Calculated properties

An O atom (bonded to 3 Ga; 3.11 Å from the defect) at interstitial H (charge -1; as a hydroxyl; nearest metals Ga at 2.4 Å, Ga at 2.6 Å, Ga at 2.7 Å, Ga at 2.7 Å and Ga at 2.8 Å) in non-crystalline In-Ga oxide of metal composition In:Ga = 1:5 was studied in r²SCAN (remark: not checked against measurements; a learned potential made the glass; metals trap two of the electrons, and in HSE06 such forms are almost never as stable as charge +1; without the cell's charged background, about 0.2 eV higher per unit of positive charge; with the core hole its sign may differ), where its initial-state contribution to the O 1s binding energy shift from the average over O atoms in the defect-free film equals 0.00 eV and its ΔE$_{B}$(O 1s, initial state) with respect to the same site in the defect-free cell equals -0.05 eV.

Within r²SCAN, an O atom (bonded to 3 Ga; 2.80 Å from the defect) at an O vacancy holding two H (charge 0; as two H on metals; the missing O was bonded to 3 Ga; nearest metals Ga at 1.9 Å, Ga at 2.2 Å, Ga at 2.6 Å, Ga at 2.7 Å and Ga at 2.9 Å) in amorphous Ga2O3 (remark: not checked against measurements; a learned potential made the glass; with the core hole its sign may differ) is found to have an initial-state contribution to the O 1s binding energy shift from the average over O atoms in the defect-free film of 0.51 eV and a ΔE$_{B}$(O 1s, initial state) with respect to the same site in the defect-free cell of 0.04 eV.

An O atom (neighbours Ga at 1.85 Å (which has 4 O), Ga at 1.92 Å (4 O), Zn at 1.95 Å (3 O); 1.98 Å from the defect) at an O vacancy (charge +2; the missing O was bonded to 2 Ga and 1 Zn; nearest metals Ga at 2.3 Å, Zn at 2.3 Å, Ga at 2.4 Å, Ga at 3.1 Å and Ga at 3.4 Å) in non-crystalline Ga-Zn oxide of metal composition Ga:Zn = 2:1 was studied in r²SCAN (remark: not checked against measurements; a learned potential made the glass; without the cell's charged background, about 0.2 eV higher per unit of positive charge; with the core hole its sign may differ), where its initial-state contribution to the O 1s binding energy shift from the average over O atoms in the defect-free film equals 0.49 eV and its ΔE$_{B}$(O 1s, initial state) with respect to the same site in the defect-free cell equals 1.12 eV.

Within r²SCAN, an O atom (neighbours Ga at 1.84 Å (which has 5 O), Ga at 1.85 Å (4 O), In at 2.15 Å (6 O)) in non-crystalline In-Ga oxide of metal composition In:Ga = 1:2 (no defects, quench #7) (remark: not checked against measurements; a learned potential made the glass) is found to have an initial-state contribution to the O 1s binding energy shift from the average over O atoms in the defect-free film of -0.01 eV.